- homogeneous gas reaction in which SiBr4 and SiH(CH3)3 swap ligands to yield SiHBr3 and SiBr(CH3)3: transition-state theory with Eckart tunneling on ωB97M-V//ωB97X-D3(BJ) (remark: not checked against measurements) log10 of the bimolecular rate constant in cm³/(molecule·s) at 100 °C (high-pressure limit) -37.0, log10 of the bimolecular rate constant in cm³/(molecule·s) at 200 °C (high-pressure limit) -32.2, log10 of the bimolecular rate constant in cm³/(molecule·s) at 300 °C (high-pressure limit) -29.1, log10 of the bimolecular rate constant in cm³/(molecule·s) at 400 °C (high-pressure limit) -26.9
- the gas-phase protolysis Hf(CH3O)3F + CH3OH → Hf(CH3O)4 + HF: transition-state theory with Eckart tunneling on ωB97M-V//ωB97X-D3(BJ) (remark: this method missed its lab check on rates; in ωB97M-V at 300 °C it's limited by the products' separation, so only an upper bound) log10 of the bimolecular rate constant in cm³/(molecule·s) at 100 °C (high-pressure limit) -17.4, log10 of the bimolecular rate constant in cm³/(molecule·s) at 200 °C (high-pressure limit) -16.1, log10 of the bimolecular rate constant in cm³/(molecule·s) at 300 °C (high-pressure limit) -15.3, log10 of the bimolecular rate constant in cm³/(molecule·s) at 400 °C (high-pressure limit) -14.9